[transition-state theory with Eckart tunneling on ωB97M-V//ωB97X-D3(BJ)] vapor-phase HBr addition to MoO2Br2 producing MoO(OH)Br3 (remark: not checked against measurements; part of the path wasn't followed, so the barrier may be higher; may be far slower at low pressure): log10 k at 100 °C (high-pressure limit, k in cm³ molecule⁻¹ s⁻¹) = -22.3, log10 k at 200 °C (high-pressure limit, k in cm³ molecule⁻¹ s⁻¹) = -20.5, log10 k at 300 °C (high-pressure limit, k in cm³ molecule⁻¹ s⁻¹) = -19.3, log10 k at 400 °C (high-pressure limit, k in cm³ molecule⁻¹ s⁻¹) = -18.4